DFT results

wurtzite AlN, B-vacancy pair (B_Al–V_Al), charge 0, spin 3/2, about C1 symmetry, nucleus: N with 3 Al at 1.86 to 1.88 Å, 3.51 Å from the atom with the most spin by HSE06 hybrid DFT -> net p spin on the atom (in its PAW sphere) 0.458 electrons
monoclinic ZrO2 (P21/c, monoclinic), vacancy on the Zr sublattice (V_Zr), charge -3, spin 1/2, about C1 symmetry, nucleus: O with 4 Zr at 2.18 to 2.30 Å and 1 O at 2.20 Å, 2.2 Å from the atom with the most spin by HSE06 hybrid DFT (remark: this charge is never the stable one) -> net p spin on the atom (in its PAW sphere) 0.174 electrons
beta-Si3N4, Al-O pair (Al_Si–O_i), charge 0, spin 1/2, about C1 symmetry, nucleus: N with 1 O at 1.44 Å, 2 Si at 1.78 to 1.81 Å and 1 Al at 1.99 Å, 1.44 Å from the atom with the most spin by HSE06 hybrid DFT -> net p spin on the atom (in its PAW sphere) 0.025 electrons
HfZrO4 (Pc), Al on Zr's site next to a vacancy of O, polar orthorhombic phase, Hf and Zr in alternate (001) planes, charge +2, spin 1/2, on the O site with 2 Hf and 2 Zr at a mean 2.19 Å, about C1 symmetry, nucleus: O with 1 Al at 1.98 Å, 1 Zr at 2.04 Å and 1 Hf at 2.14 Å, 2.41 Å from the atom with the most spin by HSE06 hybrid DFT -> net p spin on the atom (in its PAW sphere) 0.127 electrons
monoclinic HfO2, N in an interstitial position (N_i), charge 0, spin 1/2, about C1 symmetry, nucleus: O with 4 Hf at 2.16 to 2.25 Å, 2.76 Å from the atom with the most spin by HSE06 hybrid DFT -> net p spin on the atom (in its PAW sphere) 0.022 electrons
beta-Ga2O3 (C2/m), Fe on Ga's site, charge +1, spin 2, on the Ga site with 6 O at a mean 2.00 Å, about C1 symmetry, nucleus: O with 1 Fe at 1.87 Å and 2 Ga at 1.88 Å, 1.87 Å from the atom with the most spin by HSE06 hybrid DFT (remark: the ground state is unsure) -> net p spin on the atom (in its PAW sphere) 0.033 electrons
InGaZnO4 (P2/m), Cr on Ga's site, Ga and Zn ordered in rows, charge +2, spin 1/2, about Cs symmetry, nucleus: O with 1 Cr at 1.63 Å and 2 Zn at 2.16 Å, 1.63 Å from the atom with the most spin by HSE06 hybrid DFT -> net p spin on the atom (in its PAW sphere) -0.095 electrons
alpha-GaN, Fe in an interstitial position (Fe_i), charge +3, spin 5/2, about C3v symmetry, nucleus: N with 1 Fe at 1.94 Å and 4 Ga at 2.05 to 2.15 Å, 1.94 Å from the atom with the most spin, mean of 3 alike by HSE06 hybrid DFT -> net p spin on the atom (in its PAW sphere) 0.164 electrons
antiferrodistortive TiSrO3, Mg replacing Ti (Mg_Ti), charge -1, spin 1/2, about C1 symmetry, nucleus: O with 1 Ti at 1.95 Å, 1 Mg at 2.10 Å and 2 Sr at 2.57 to 2.61 Å, with the most spin by HSE06 hybrid DFT (remark: this charge is never the stable one; some of the distortion may be the host's own) -> net p spin on the atom (in its PAW sphere) 0.440 electrons
α-quartz SiO2, vacancy on the O sublattice (V_O), charge -1, spin 1/2, about C1 symmetry, nucleus: O with 2 Si at 1.60 to 1.61 Å, 3.79 Å from the atom with the most spin by HSE06 hybrid DFT (remark: a lower, rearranged state exists) -> net p spin on the atom (in its PAW sphere) 0.003 electrons
sinoite (Si2N2O), B-vacancy pair (B_Si–V_N), charge -1, spin 1/2, about C1 symmetry, nucleus: O with 2 Si at 1.61 to 1.65 Å, 4.71 Å from the atom with the most spin by HSE06 hybrid DFT (remark: this charge is never the stable one) -> net p spin on the atom (in its PAW sphere) 0.021 electrons
wurtzite ZnO (P63mc, hexagonal), As replacing O (As_O), charge 0, spin 1/2, about Cs symmetry, nucleus: O with 4 Zn at 1.96 to 1.98 Å, 3.32 Å from the atom with the most spin, mean of 2 alike by HSE06 hybrid DFT -> net p spin on the atom (in its PAW sphere) 0.023 electrons
alpha-Al2O3 (R-3c, rhombohedral), Al self-interstitial (Al_i), charge -2, spin 1/2, about C3 symmetry, nucleus: O with 4 Al at 1.85 to 1.94 Å, 1.89 Å from the atom with the most spin, mean of 3 alike by HSE06 hybrid DFT (remark: the state is in doubt) -> net p spin on the atom (in its PAW sphere) 0.031 electrons
rutile TiO2 (P42/mnm, tetragonal), Fe replacing Ti (Fe_Ti), charge 0, spin 2, about D2h symmetry, nucleus: O with 1 Fe at 1.87 Å and 2 Ti at 1.94 to 2.07 Å, 1.87 Å from the atom with the most spin, mean of 4 alike by HSE06 hybrid DFT -> net p spin on the atom (in its PAW sphere) 0.022 electrons
rutile GeO2 (P42/mnm), vacancy of Ge, charge -2, spin 1, about Ci symmetry, nucleus: O with 3 Ge at 1.86 to 1.93 Å, 2.55 Å from the atom with the most spin, mean of 2 alike by HSE06 hybrid DFT -> net p spin on the atom (in its PAW sphere) 0.021 electrons
bixbyite In2O3, C-vacancy pair (C_O–V_O), charge +1, spin 1/2, about C1 symmetry, nucleus: O with 4 In at 2.12 to 2.26 Å, 2.92 Å from the atom with the most spin by HSE06 hybrid DFT (remark: this charge is never the stable one) -> net p spin on the atom (in its PAW sphere) 0.041 electrons
zinc-blende GaAs (F-43m, cubic), N in an interstitial position (N_i), charge 0, spin 1/2, about C2v symmetry, nucleus: N with 1 As at 1.78 Å and 2 Ga at 1.91 to 1.92 Å, part of the defect, 1.78 Å from the atom with the most spin by HSE06 hybrid DFT -> net p spin on the atom (in its PAW sphere) 0.044 electrons
4H-SiC, N-N pair (N_i–N_i), 4H polytype, charge -1, spin 1/2, about C1 symmetry, nucleus: N with 1 C at 1.40 Å and 2 Si at 1.68 to 1.76 Å, part of the defect, 2.17 Å from the atom with the most spin by HSE06 hybrid DFT (remark: this charge is never the stable one) -> net p spin on the atom (in its PAW sphere) 0.046 electrons
ZrSiO4 (I41/amd, tetragonal), vacancy on the Si sublattice (V_Si), charge -3, spin 1/2, about Cs symmetry, nucleus: O with 1 Si at 1.62 Å and 2 Zr at 2.27 to 2.28 Å, 2.23 Å from the atom with the most spin by HSE06 hybrid DFT (remark: this charge is never the stable one) -> net p spin on the atom (in its PAW sphere) 0.065 electrons